Q: What does HSE06 on r2SCAN geometries give for an In atom (bonded to 6 O; 3.37 Å from the defect) at interstitial H (charge -1; as H on metal; nearest metals Zn at 1.7 Å, In at 1.8 Å, Zn at 3.0 Å, In at 3.2 Å and In at 3.3 Å) in amorphous oxide of In and Zn in the atomic ratio 2:1 (remark: such values missed their lab check, which had only other elements; a learned potential made the glass; usually not the lowest form at this charge)?
A: The quadrupole coupling C_Q of ¹¹⁵In is 210 MHz.

Q: What does transition-state theory on HSE06-D3(BJ)//r2SCAN+rVV10 give for the reaction [C2H2O2]H* + RuO4 → [C2H2O2]ORuO2(OH)* at a full inhibitor layer of acetic acid (bound by AcOH + OH* → C2H3O2* + H2O; 3.4 per nm²) on amorphous SiO2 with 4.1×10¹⁴ OH/cm² (1.45 nm² cell, gas at 10 Pa) (remark: not checked against measurements; one patch of a glass that a learned potential made; the slab has a lower form; with estimated vibrations)?
A: The Arrhenius activation energy of the reaction from the adsorbed state (250 °C) is 1.38 eV, the log10 of the rate constant of the reaction from the adsorbed state in s⁻¹ (250 °C) is -2.0, the log10 of the reverse rate constant in s⁻¹ (250 °C) is -13.4 and the log10 of the reaction probability per collision (250 °C) is -12.9.

Q: What does PBEsol give for tetragonal (P42/nmc) HfO2 doped with 12.5 at.% Sn (cation basis) (stress-free, one quasi-random Hf28Sn4O64 cell) (remark: not checked against measurements; the tetragonal cell is distorted, and is tetragonal only on average)?
A: The shortest edge of the pseudocubic cell is 5.059 Å, the middle edge of the pseudocubic cell is 5.067 Å and the longest edge of the pseudocubic cell is 5.218 Å.

Q: What does r2SCAN+rVV10 give for monoclinic HfO2, space group P21/c, doped with aluminum (18.8% of cation sites) and containing 4.69% compensating oxygen vacancies (stress-free, one quasi-random Hf26Al6O61 cell) (remark: not checked against measurements; the polar phase is strongly distorted)?
A: The energy relative to the polar Pca21 phase is -79.9 meV per formula unit.

Task: estimate the r2SCAN+rVV10 result for a Cl atom (in Cl4Mo; bonded to Mo, and to 2 Ni of the surface) of reacted MoCl5 (split into Cl4Mo (on Ni and Si) and Cl (on Si)) on clean (010) face of orthorhombic NiSi (Pnma, shortest axis b) (coverage 0.89 per nm²) (remark: the thin slab distorts; the surface is metastable, as it has a lower form; other products may be lower).
Answer: bond length Cl-Mo 2.44 Å, shortest bond length Cl-Ni (to the surface) 2.53 Å, longest bond length Cl-Ni (to the surface) 2.60 Å and height above the adsorbate-free surface's top heavy atom 2.2 Å

Q: What does DD-r2SCAN give for the O–C complex (O_i–C_i) in silicon (Si) (net spin 1 μB at charge +1 and 0 μB at charge 0) (remark: such values missed their lab check)?
A: The vertical emission energy if radiative (electron capture at charge +1) is 0.67 eV, the vertical photoionization energy (electron release from charge 0) is 0.86 eV, the vertical emission energy if radiative (hole capture at charge 0) is 0.29 eV and the vertical photoionization energy (hole release from charge +1) is 0.48 eV.

Task: estimate the DD-PBE0 on HSE06 geometries result for O on C's site next to a vacancy of C in 3C-SiC (F-43m) (3C polytype, charge +1, spin 1/2, about Cs symmetry, nucleus: Si with 4 C at 1.88 to 1.89 Å, 3.05 Å from the atom with the most spin, mean of 2 alike).
Answer: net spin on the atom (in its Voronoi cell) 0.014 electrons

Q: What does ωB97M-V//ωB97X-D3(BJ) give for the gas-phase reaction Ni(CO)2(PF3)⁻ → Ni(CO)2⁻ + PF3 (remark: not checked against measurements; the double hybrid and the other functionals disagree)?
A: The dissociation energy at 0 K is 1.95 eV.